{"compound": "chalcopyrite zinc silicon phosphide", "method": "HSE06 with spin-orbit coupling where it matters, over all directions", "CBM effective mass [m₀]": 0.35, "measured": "electron mass 0.4 m_e (single crystal)"}
{"compound": "ZnGeAsP", "space_group": "Cc", "system": "carriers: both", "method": "HSE06 with spin-orbit coupling where it matters", "CBM effective mass [m₀]": 0.23}